Calculated properties

Task: estimate the r²SCAN result for an unsupported nanowire of diameter 1.52 nm with its axis along [110], made of Al1 Ru1 (Pm-3m, No. 221) (58 atoms/cell, cell formula Al29Ru29) (remark: magnetic here, unlike the bulk, perhaps spuriously; functionals differ widely on its moments).
Answer: largest atomic magnetic moment 1.57 μB, lowest atomic magnetic moment (negative if opposed to the largest) -0.40 μB and net sum of the atomic magnetic moments (per 58-atom cell) 5.90 μB

Task: estimate the r²SCAN on rescaled PBEsol geometries result for a free-standing (0001) nanofilm (thickness 0.99 nm) of Co (P63/mmc, No. 194) (5 monolayers) (remark: a lower magnetic state may have been missed).
Answer: largest atomic magnetic moment 1.89 μB, lowest atomic magnetic moment (negative if opposed to the largest) 1.82 μB and net sum of the atomic magnetic moments (per 5-atom cell) 9.26 μB

Q: What does PBEsol on rescaled r²SCAN geometries give for an unsupported nanowire of diameter 0.8 nm with its axis along [111], made of Rh (Fm-3m, No. 225) (periodic cell containing 24 atoms)?
A: The largest atomic magnetic moment is 0.35 μB, the lowest atomic magnetic moment (negative if opposed to the largest) is 0.01 μB and the net sum of the atomic magnetic moments (per 24-atom cell) is 3.94 μB.